Crystal & Symmetry & Case & Method & Remark & Result & experimental value \\
\hline
NaCaLaCl$_6$ & P3 & - & HISS & - & bulk modulus K 42 GPa & - \\
rock-salt strontium oxide & - & -1.6% biaxial strain in the (001) plane & r2SCAN+D3(BJ)-ATM & - & lowest optical-branch frequency at the BZ center (negative for an imaginary mode) 190.4 cm-1; average high-frequency dielectric constant 3.533; direction-averaged n(0) 1.879; optical anisotropy Δn (n$_e$ − n$_o$) -0.005 & unstrained SrO (Fm-3m): electronic permittivity = 3.3 (from n squared); unstrained SrO (rock-salt, Fm-3m): refractive index = 1.87 (at 589 nm) \\
Nb$_4$Co$_3$Ir$_5$ & P2/m & - & r2SCAN & doubtful & volume per atom 14.8 Å³/atom & - \\
Sc$_3$InN$_4$ & Pm-3m & at 3 GPa & GW (G0W0 from HSE06) & - & calculated E$_g$^dir 1.644 eV & - \\
ScInN$_2$ & R-3m & - & PET-OMAD-S (machine-learned potential) & - & bulk modulus K 184 GPa & - \\
CdSbO$_2$F & P2$_1$/m & +1% biaxial strain in the (100) plane & r2SCAN+D3(BJ) & without LO-TO splitting & ω$_{max}$(Γ) 670 cm-1 & - \\
TiPdGe & F-43m & - & PBE0 & - & calculated energy gap 1.64 eV & - \\
Y6Pt3Al2Ga & C2 & - & r2SCAN & - & formation energy per atom -0.96 eV per atom & - \\
Mo$_5$Cu & P4/mmm & - & r2SCAN & - & calculated energy gap 0.00 eV & - \\
SrCaCu$_2$Ga$_2$ & P-3m1 & - & r2SCAN & - & electronic density of states near the Fermi level (within about 0.2 eV) 0.640 states/eV per atom & - \\
PbFe$_2$I$_6$ & C2/m & - & HSE06 & - & calculated energy gap 2.84 eV & - \\
Rh$_4$Cu & I4/m & - & HSE06 & - & Θ$_D$ (elastic) 456.5 K & - \\
TiPtS2Se2 & C2/m & - & r2SCAN+rVV10 & - & lowest optical-branch frequency at the BZ center (negative for an imaginary mode) -181.5 cm-1 & - \\
Sr$_2$Cu & I4/mmm & on the lattice of Sr2Au & r2SCAN & - & free-carrier plasma energy averaged over all directions 4.113 eV; ħω_p,ab 4.035 eV; Drude plasma energy ħω_p along the c axis 4.265 eV; product of resistivity and electron mean free path, averaged over directions 16.14 10⁻¹⁶ Ω m²; product of resistivity and electron mean free path in the ab plane 15.68 10⁻¹⁶ Ω m²; ρλ along the c-axis 17.17 10⁻¹⁶ Ω m² & - \\
Ge$_4$SnSe$_3$Te$_2$ & R3m & - & GW (G0W0 from r2SCAN) & - & calculated energy gap 0.54 eV & - \\
Zn$_2$RhCu & P4mm & - & PBEsol & - & ρλ along the c-axis 11.34 10⁻¹⁶ Ω m² & - \\
NaAgS & P4/nmm & - & PBEsol & doubtful: the gap is so narrow that the bands may be inverted & hole effective mass (harmonic mean over directions) 0.184 m_e & - \\
ZnPb3O4 & Pmm2 & - & r2SCAN+rVV10 & - & electron band mass 0.71 m_e & - \\
Pb$_4$SnS$_3$TeSe & Imm2 & - & HSE06 & doubtful: the cell and its end members may not have kept one structure & mixing enthalpy with respect to Imm2 Pb$_4$SnS$_3$Se$_2$ and Imm2 Pb$_4$SnS$_3$Te$_2$ 1.125 meV per atom & - \\
CsH$_2$I & Pmmn & - & PBEsol & without LO-TO splitting & ω$_{max}$(Γ) 4073 cm-1 & - \\
Rb$_2$K$_2$Sr$_3$CaSb$_4$ & Fmm2 & - & r2SCAN & - & hole effective mass (harmonic mean over directions) 1.058 m_e; maximum zone-centre vibrational frequency of the computational cell 186.6 cm-1; mixing enthalpy with respect to P4mm RbKCa$_2$Sb$_2$ and P4mm RbKSr$_2$Sb$_2$ 2.925 meV per atom & - \\
Ba2LiMgAu4Zn4 & C2/m & - & PBEsol & - & calculated energy gap 0.00 eV & - \\
Nb2O5 & C2/m & +2% uniaxial strain along [001] & MS-B86bl & doubtful: it relaxed to a cell whose proportions differ from the given one's by over 8% & energy difference ΔE with respect to the unstrained lattice 0.047 meV per atom; applied uniaxial stress (σ > 0 for tension) 0.275 GPa & - \\
LaAu$_2$InO$_4$ & P-3m1 & - & HSE06 & - & theoretical density 8.596 g/cm³; average nearest-neighbour interatomic distance 2.090 Å; lattice parameter a 3.623 Å; unit-cell parameter c 12.09 Å; average distance from the Au site to its 2 nearest neighbors 2.015 Å & - \\